DFT results

| Compound | Space group | Theory | Volume [Å³ per atom] |
|---|---|---|---|
| SrMg5P4 | P-3m1 | DFT (PBEsol) | 21 |
| AgAu3Sr2 | Fmmm | PET-OMat-S (machine-learned potential) | 26 |